At the GGA-PBE level, phosphorus incorporated on the carbon sublattice (next to 6 Nb) in ZrNb3C4 (R-3m, No. 166) (substituted fraction x = 1/16) (remark: doubtful: it includes the strain energy of another functional's geometry) shows a substitution energy of 0.88 eV.

According to r²SCAN, gold incorporated on the aluminum sublattice in CsCl-type ScAl (substituted fraction x = 1/16) has a substitution energy of -0.47 eV.

At the r²SCAN level, Mg substituting for Ti (site 2 of 3) in ZrTi3Si4 (Pm) (1 in 12) shows a substitution energy of 2.37 eV.

At the r²SCAN level, Sb substituting for Si in MnSiN2 (Pna21) (1 in 8) shows a substitution energy of 6.32 eV.

According to GGA-PBE, O substituting for P in NbAsP (C2/m) (1 in 12) (remark: doubtful: it includes the strain energy of another functional's geometry) has a substitution energy of -0.37 eV.

According to GGA-PBEsol, platinum incorporated on the nickel sublattice in epsilon-FeSi-type NiSi (substituted fraction x = 1/16) has a substitution energy of 0.42 eV.

According to LDA, chlorine incorporated on the oxygen sublattice (site 2 of 3) in ordered Hf0.25Ti0.75O2 (C222, No. 21) (substituted fraction x = 1/24) (remark: doubtful: it includes the strain energy of another functional's geometry) has a substitution energy of 3.15 eV.

According to LDA, Al substituting for Hf in HfSnS4 (P-3m1) (1 in 4) (remark: doubtful: it includes the strain energy of another functional's geometry) has a substitution energy of 3.08 eV.

At the GGA-PBEsol level, titanium incorporated on the tin sublattice (site 2 of 3) in ordered Sn0.75Ge0.25O2 (P2, No. 3) (substituted fraction x = 1/6) shows a substitution energy of -4.24 eV.

According to PET-OMat-S (machine-learned potential), titanium incorporated on the niobium sublattice in Tl3NbSe4 (I-43m, No. 217) (substituted fraction x = 1/4) has a substitution energy of -0.41 eV.

According to GGA-PBEsol, carbon incorporated on the nitrogen sublattice (next to 5 Sc and 1 Y) in YSc2N3 (I4/mmm, No. 139) (substituted fraction x = 1/15) has a substitution energy of 4.02 eV.

According to LDA, thallium incorporated on the lead sublattice in SrPbNb2O6 (Fm-3m, No. 225) (substituted fraction x = 1/4) (remark: doubtful: it includes the strain energy of another functional's geometry) has a substitution energy of -0.98 eV.

At the r²SCAN level, zirconium incorporated on the niobium sublattice in HfTaNbC3 (P3m1, No. 156) (substituted fraction x = 1/4) (remark: doubtful: it includes the strain energy of another functional's geometry) shows a substitution energy of -0.80 eV.

At the PW91 level, S substituting for N (site 2 of 4) in MgZnSi2N4 (P21) (1 in 16) (remark: doubtful: it includes the strain energy of another functional's geometry) shows a substitution energy of 3.77 eV.

According to r2SCAN+D3(BJ), zinc incorporated on the indium sublattice (site 2 of 2) in InB2N3 (P3m1, No. 156) (substituted fraction x = 1/8) has a substitution energy of -1.93 eV.

According to PBE+D3(BJ), aluminum incorporated on the zinc sublattice (site 1 of 2) in ordered Mg0.25Cd0.25Zn0.5S (R3m, No. 160) (substituted fraction x = 1/8) (remark: doubtful: it includes the strain energy of another functional's geometry) has a substitution energy of 0.73 eV.

At the PET-OMat-S (machine-learned potential) level, In substituting for Mo in TiMoTe4 (P-6m2) (1 in 4) (remark: doubtful: it includes the strain energy of another functional's geometry) shows a substitution energy of 2.15 eV.

At the PET-OMat-S+D3(BJ) (machine-learned potential) level, Sb substituting for Mo in WMoS4 (P-3m1) (1 in 8) shows a substitution energy of 5.47 eV.

At the AM05 level, iodine incorporated on the selenium sublattice in Sc2O2Se (I4/mmm, No. 139) (substituted fraction x = 1/5) (remark: doubtful: it includes the strain energy of another functional's geometry) shows a substitution energy of 1.09 eV.

According to SCAN, Pb substituting for Al in TaAlB4 (Pmmm) (1 in 4) (remark: doubtful: it includes the strain energy of another functional's geometry) has a substitution energy of 6.05 eV.

At the GGA-PBEsol level, tantalum incorporated on the titanium sublattice in half-Heusler TiPtSn (substituted fraction x = 1/8) shows a substitution energy of 1.61 eV.

According to PBE+D3, Al substituting for Ge (site 2 of 3) in Ge3Si3N8 (Pm) (1 in 6) (remark: doubtful: it includes the strain energy of another functional's geometry) has a substitution energy of -1.67 eV.

According to SevenNet-l3i5 (machine-learned potential), oxygen incorporated on the phosphorus sublattice (next to 4 In) in In2GaP3 (I-4m2, No. 119) (substituted fraction x = 1/15) has a substitution energy of -1.43 eV.

According to GGA-PBEsol, a substitutional silicon impurity in a sheet of C (biaxially strained in plane by +3.2%, doped at 1 in 32) has a substitution energy of 2.74 eV.